When the gas-phase ion-pair formation e⁻ + HfF(NH2) → Hf(NH2)⁺ + F⁻ + e⁻ is calculated with ωB97M-V//ωB97X-D3(BJ) (remark: not checked against measurements; the spin-orbit correction may lower a closed shell slightly too much; spin-contaminated), the thermochemical threshold E_th(0 K) is 9.75 eV.
When a free-standing (100) slab of tetragonal (P42/nmc) ZrO2 with 8 cation layers (indexed on a 3.6 × 3.6 × 5.2 Å cell, at +1.5% biaxial strain, bare) is calculated with r²SCAN+rVV10 (remark: not checked against measurements; it may have no barrier to the lower form; only metastable), the modulus of the in-plane polar displacement u_IP (cations relative to anions, slab centre) is 0.026 Å and the magnitude of the out-of-plane cation–anion polar displacement at the film center is 0.000 Å.
When an O atom (bonded to 2 In, 1 Ga and 1 Zn; 2.91 Å from the defect) at an O vacancy (charge 0; the missing O was bonded to 2 In and 1 Zn; nearest metals In at 1.7 Å, In at 2.0 Å, Zn at 2.6 Å, Ga at 3.4 Å and Ga at 3.7 Å) in amorphous InGaZnO4 is calculated with DFT (r2SCAN) (remark: such values missed their lab check; a learned potential made the glass), the C_Q(¹⁷O) is 2.96 MHz and the quadrupolar asymmetry parameter η_Q is 0.37.
When the reaction Ti(N(CH3)2)2(NH3)Cl* → Ti(N(CH3)2)2(NH2)Cl* + H* on N/Ti-terminated TiN(100) is calculated with rev-vdW-DF2 (remark: this method puts whole depositions too far uphill), the reaction energy with each species adsorbed separately is -0.65 eV.
We ran harmonic transition-state theory on rev-vdW-DF2 on the reaction SiCl2(CH3)2* → SiCl(CH3)2* + Cl* on Cu(111) (remark: this method missed its lab check on barriers) and found that its base-10 logarithm of the forward reaction rate constant in s⁻¹ at 200 °C is 3.0, its base-10 logarithm of the forward reaction rate constant in s⁻¹ at 300 °C is 4.6, its base-10 logarithm of the forward reaction rate constant in s⁻¹ at 400 °C is 5.8, its log10 of the reverse rate constant in s⁻¹ at 300 °C, per site at unit coverages is 1.9 and its log10 of the reactive sticking coefficient at 300 °C is -8.0.
We ran transition-state theory on HSE06-D3(BJ)//r²SCAN+rVV10 on the reaction Ru(chd)(CO)3 → Ru(chd)(CO)2* + CO (Ru(chd)(CO)3 = tricarbonyl(1,3-cyclohexadiene)ruthenium) at a full inhibitor layer of (dimethylamino)trimethylsilane (bound by SiMe3(NMe2) + H* → SiC3H9* + C2H7N; 0.7 per nm²) on SiOCH model surface of methylated a-SiO2 (2.8 Si-CH3/nm², 1.4 OH/nm²) (1.45 nm² cell, gas at 10 Pa) (remark: not checked against measurements; one patch of a glass that a learned potential made; the slab may have a lower form; with estimated vibrations) and found that its k_B T² d ln k/dT for the reaction from the adsorbed state at 250 °C is 1.70 eV, its lg(k/s⁻¹) for the reaction starting from the adsorbed state, 250 °C is -3.7 and its log10 of the probability of reaction per gas-surface collision at 250 °C is -16.3.
When an O atom (bonded to 3 In and 1 Zn; 3.25 Å from the defect) at an O vacancy holding one H (charge +1; as H on metal; the missing O was bonded to 3 In and 1 Zn; nearest metals In at 1.9 Å, In at 2.5 Å, In at 2.5 Å, Zn at 2.6 Å and In at 3.3 Å) in amorphous phase of In-Ga-Zn-O with 5:1:3 cation stoichiometry is calculated with LAK on r²SCAN geometries (remark: such values missed their lab check; a learned potential made the glass; includes a lasting rearrangement of the glass; the sign means little, as η is near 1), the C_Q(¹⁷O) is -1.90 MHz.
We ran r²SCAN+rVV10 on benzene adsorbed on bare NiAl(110) (coverage 1.08 per nm², intact) and found that its minimum nonbonded C(ads)···Al(surf) distance is 3.38 Å.
We ran DD-PBE0 on the O-site F dopant in amorphous InGaZnO (In/Ga/Zn = 1/1/4) (at an O site originally bonded to Ga at 1.84 Å, Zn at 1.99 Å, In at 2.18 Å, Zn at 2.25 Å, Fermi level at the conduction band minimum, against ½F2 and ½O2) (remark: a learned potential made the glass; not checked against measurements; one site in one model) and found that its ΔE_f (charge +1) is -0.13 eV and its ΔE_f (charge -1) is -0.13 eV.
We ran PBEsol (partly with r²SCAN force constants) + T-matrix and Boltzmann transport on Mn on In's site in zinc-blende InP (space group F-43m) (charge -1, 5 unpaired electrons, no free-carrier scattering) (remark: the same calculation in r2SCAN missed its lab check on dopants that give free carriers; the defect's scattering is probably a little low; leaves out scattering by the defect's spin or reorientation; the change in the bonds probably reaches beyond the atoms calculated) and found that its phonon thermal conductivity at 300 K and a defect density of 1 × 10¹⁷ cm⁻³ is 51.1 W/(m·K), its k_L (300 K, defect conc. 1e18 cm⁻³) is 50.5 W/(m·K), its 300 K lattice thermal conductivity at a defect density of 1E19 cm-3 is 45.9 W/(m·K), its κ_ph (T = 300 K, N_def = 1 × 10²⁰ cm⁻³) is 28.8 W/(m·K) and its κ_ph (T = 300 K, n_def = 1 × 10²¹ cm⁻³) is 12.7 W/(m·K).
We ran r²SCAN+rVV10 on wurtzite-structure ZnO containing 25 at.% lithium and 25 at.% boron relative to total cations (stress-free, one quasi-random Zn24Li12B12O48 cell) and found that its average Bader charge of Zn is 1.30 e, its average Bader charge of Li is 0.89 e, its average Bader charge of B is 2.42 e and its average Bader charge of O is -1.48 e.
When a Zn atom (bonded to 4 O; 3.60 Å from the defect) at interstitial H (charge -1; as a hydroxyl; nearest metals Zn at 2.5 Å, Zn at 2.7 Å, Zn at 2.8 Å, Ga at 2.9 Å and Ga at 3.0 Å) in amorphous Ga-Zn mixed oxide with a molar Ga-to-Zn ratio of 1:2 is calculated with DFT (r2SCAN) (remark: not checked against measurements; a learned potential made the glass; it may ionize in a larger cell; metals trap two of the electrons, and in HSE06 such forms are almost never as stable as charge +1; without the cell's charged background, about 0.2 eV higher per unit of positive charge; with the core hole its sign may differ), the Zn 1s BE shift (initial state only) vs. mean Zn BE of the defect-free film is 0.01 eV and the Zn 1s binding energy shift in the initial-state approximation, relative to the same atom without the defect is -0.32 eV.
When an intermediate of the gas-phase ligand exchange Ta((CH3)3CN)(N(CH3)2)3 + AlH3 → TaH((CH3)3CN)(N(CH3)2)2 + AlH2(N(CH3)2) (singlet, with both the old and the new bonds) is calculated with PBE0-D3(BJ)//ωB97X-D3(BJ) (remark: not checked against measurements), the enthalpy relative to the separated reactants at 298 K is -157.1 kJ mol⁻¹.
When slip by 1/6[11-2] on (111) in Si (space group Fd-3m) (in the glide set, with 2×10²⁰ free electrons per cm³) is calculated with HSE06 on r²SCAN geometries (remark: not checked against measurements), the unstable stacking-fault energy, relaxed only along the normal is 2008 mJ/m² and the generalised stacking fault energy at complete slip, with relaxation restricted to the normal direction is 54.5 mJ/m².
We ran harmonic transition-state theory on optB88-vdW//rev-vdW-DF2 on the reaction CO* → C* + O* on Al/Co-terminated CoAl(110) (remark: the same calculation in rev-vdW-DF2 missed its lab check on barriers) and found that its base-10 logarithm of the forward reaction rate constant in s⁻¹ at 200 °C is -8.1, its base-10 logarithm of the forward reaction rate constant in s⁻¹ at 300 °C is -4.6, its base-10 logarithm of the forward reaction rate constant in s⁻¹ at 400 °C is -2.2, its log10 of the reverse rate constant in s⁻¹ at 300 °C, per site at unit coverages is -0.5 and its log10 of the reactive sticking coefficient at 300 °C is -1.5.
We ran ωB97M-V without VV10//ωB97X-D3(BJ) on gaseous GeEtCl3 (name: trichloro(ethyl)germane) and found that its permanent electric dipole moment is 2.94 D.
We ran PBE0-D3(BJ)//ωB97X-D3(BJ) on the HfF3(OH2) + F channel of gas-phase HfF4(OH2) dissociation (remark: not checked against measurements) and found that its energy required to break the bond at T = 0 K is 6.82 eV.
When bis(ethylcyclopentadienyl)ruthenium adsorbed on a full inhibitor layer of acetic acid (bound by AcOH + OH* → C2H3O2* + H2O; 6.7 per nm²), less one molecule per cell, on OH-terminated amorphous HfO2 (6.7 OH nm⁻²) (1.19 nm² cell, gas at 10 Pa) is calculated with transition-state theory on r²SCAN+rVV10 (remark: not checked against measurements; one patch of a glass that a learned potential made; with estimated vibrations), the log10 of the equilibrium site occupancy (fraction of sites) by the intact molecule at 250 °C, neglecting reactions is -8.6.
When the aqueous equilibrium [Ce(C2H3O2)(H2O)7]²⁺ ⇌ [Ce(C2H3O2)(OH)(H2O)5]⁺ + H2O + H⁺ (ligand, in any protonation state: acetate) is calculated with ωB97M-V/C-PCM//B3LYP-D4 with no outer waters and a literature proton hydration energy (remark: the same calculation in ωB97M-V/SMD missed its lab check), the pKa (25 °C) is 4.4.
We ran optB88-vdW//rev-vdW-DF2 on CO2(ads) on IrAl(110) with Al/Ir termination (remark: the same calculation in rev-vdW-DF2 missed its lab check) and found that its E_ads (negative if bound) is -0.55 eV and its energy of formation from H2O(g), CH4(g) and H2(g) is 1.32 eV.
When the reaction O-GaMe2* + H2O → O-GaMe(OH)* + CH4 (co-reactant's ligand exchange; following O-H* + GaMe3 → O-GaMe2* + CH4; the grafted Ga is bonded to one O and one OH of the surface) on hydroxylated β-Ga2O3(010), with 5.8 terminal OH and 5.8 bridging OH per nm² (1.37 nm² cell) is calculated with transition-state theory on HSE06-D3(BJ)//r²SCAN+rVV10 (remark: r2SCAN+rVV10 missed its lab check on barriers), the base-10 logarithm of the per-site rate (s⁻¹, per free site) of barrier crossing from the gas at 1 Torr and 100 °C is -0.5, the base-10 logarithm of the per-site rate (s⁻¹, per free site) of barrier crossing from the gas at 1 Torr and 200 °C is 0.0, the base-10 logarithm of the per-site rate (s⁻¹, per free site) of barrier crossing from the gas at 1 Torr and 300 °C is 0.3, the base-10 logarithm of the per-site rate (s⁻¹, per free site) of barrier crossing from the gas at 1 Torr and 400 °C is 0.5, the log10 k_ads→TS (k in s⁻¹) at 100 °C is 1.5 and the log10 k_ads→TS (k in s⁻¹) at 200 °C is 3.9.
When the gas-phase dissociative electron attachment e⁻ + Si(SiMe3)Cl3 → SiCl3⁻ + SiMe3 is calculated with r²SCAN-D4//ωB97X-D3(BJ) (remark: not checked against measurements), the thermochemical threshold E_th(0 K) is 0.61 eV.
We ran B2GP-PLYP-D3(BJ)//ωB97X-D3(BJ) on gaseous La(OMe) (name: methoxolanthanum) (remark: not checked against measurements; not a one-electron transition, so may not be a spectrum's first strong band) and found that its vertical ionisation energy (VIE) is 5.40 eV.
We ran r²SCAN+rVV10 on a free-standing (101) film of 8 cation layers cut from polar orthorhombic (Pca21) Hf0.5Zr0.5O2 (polar axis c, Hf and Zr in alternate planes, in-plane lattice relaxed, with areas as cut, with 1 × (OH⁻ added on the positive face and H⁺ added on the negative face) per 37 Å² cell) (remark: not checked against measurements) and found that its film-center polar displacement along the bulk polar direction divided by the bulk polar displacement is 117 %, its modulus of the in-plane polar displacement u_IP (cations relative to anions, slab centre) is 0.244 Å and its u_cation − u_anion at the slab center, projected on the normal pointing to the positive face is 0.234 Å.
We ran rev-vdW-DF2 with HSE06 band edges on H on the O site in tetragonal PbTiO3 (on the 1b site with 1 Ti neighbours at a mean 1.76 Å, with the pure elements as reservoirs) (remark: not checked against measurements) and found that its formation energy with the Fermi level at midgap is 3.82 eV and its favoured charge state with the Fermi energy at the middle of the band gap is 1 e.
We ran hybrid DFT (HSE06) on La at a substitutional site in C (space group Fd-3m, cubic) (remark: not converged with the cell's size; less sure for a partly filled d or f shell; the host's gap may be too narrow; not checked against measurements) and found that its trap level E_t − E_v (1+/0) is 2.14 eV, its trap depth E_c − E_t (1+/0) is 3.16 eV, its trap level E_t − E_v (0/1-) is 2.75 eV and its trap depth E_c − E_t (0/1-) is 2.54 eV.
When a N–N defect pair (N_C–N_C) in 4H-SiC (space group P63mc, hexagonal) (4H polytype, charge 0, Cs symmetry, local vibrational mode: the highest of 2, in a phonon gap) is calculated with DFT (r2SCAN), the mode kinetic energy fraction on the defect N with the longer nearest-neighbor N–Si distance is 0.53, the fractional contribution to the mode kinetic energy from a Si neighbour 1.83 Å away from the N of the defect is 0.09, the fractional contribution to the mode kinetic energy from a Si neighbour 1.84 Å away from the N of the defect is 0.07, the squared amplitude of the normalized mass-weighted eigenvector on a C atom close to the defect is 0.07 and the angle of the vibration direction to the c-axis for the defect's nitrogen atom with the greater distance to its nearest silicon neighbor is 81 degrees.
We ran transition-state theory on rev-vdW-DF2//r²SCAN+rVV10 on the reaction HfCp2Me2 → Hf(C5H5)2Me* + Me* (HfCp2Me2 = bis(cyclopentadienyl)dimethylhafnium) at a full inhibitor layer of pyridine (bound by pyridine → C5H4N* + ½ H2; 4.7 per nm²), less one molecule per cell, on clean W(110) (1.48 nm² cell, gas at 10 Pa) (remark: not checked against measurements; a product has no bond to the surface, and might desorb; an unconfirmed saddle; the product can fall back, so it assumes a further step that takes 1 s; with estimated vibrations) and found that its log10 of the site-normalised net rate (s⁻¹) at 150 °C, parallel reactions not considered is -19.1, its log10 of the site-normalised net rate (s⁻¹) at 250 °C, parallel reactions not considered is -18.6 and its log10 of the site-normalised net rate (s⁻¹) at 350 °C, parallel reactions not considered is -18.2.
When an O atom (bonded to 1 In and 2 Ga; 3.36 Å from the defect) at interstitial H (charge +1; as a hydroxyl; nearest metals Ga at 2.5 Å, Ga at 2.6 Å, In at 2.7 Å, Ga at 2.7 Å and In at 2.9 Å) in amorphous In-Ga mixed oxide with a molar In-to-Ga ratio of 1:2 is calculated with DFT (r2SCAN) (remark: not checked against measurements; a learned potential made the glass; includes a lasting rearrangement of the glass; without the cell's charged background, about 0.2 eV higher per unit of positive charge; with the core hole its sign may differ), the O 1s BE shift (initial state only) vs. mean O BE of the defect-free film is 0.51 eV and the O 1s binding energy shift in the initial-state approximation, relative to the same atom without the defect is 0.04 eV.
We ran RPBE on the superlattice intrinsic stacking fault on (1 1 1) with displacement vector 1/3[-1 -1 2] in L12 Al3Li (remark: not checked against measurements) and found that its stacking fault energy is 0.104 J/m².
We ran r²SCAN on r²SCAN+rVV10 geometries on a C atom (in C5H7O; bonded to O and 2 C) of reacted acetylacetone (enol) (split into C5H7O (on Ta) and OH (on Ta)) on clean cubic TaN(100) in a distorted geometry (coverage 0.65 per nm²) (remark: the thin slab distorts; the surface is metastable, as it has a lower form; other products may be lower) and found that its ground-state Bader charge of C is 0.64 e, its net Bader charge of the core-ionized carbon atom, core-hole charge included is -0.48 e and its Bader electrons gained by the adsorbate upon core-hole creation (overestimates the charge transfer) is 1.06.
When bond scission in MoO2I* yielding MoOI* + O* on hexagonal MoSi2(10-11) terminated by Si atoms is calculated with rev-vdW-DF2 (remark: this method missed its lab check; no saddle, as the path falls straight to the products), the barrier along the proposed path, relative to the adsorbed reactant is 0.88 eV.